Simulation summary

| Formula | Case | Functional | Electron affinity [eV] |
|---|---|---|---|
| baddeleyite-type NNbO | (010)-oriented surface, slab thickness = 7.5 Å | HSE06@PBE | 1.91 |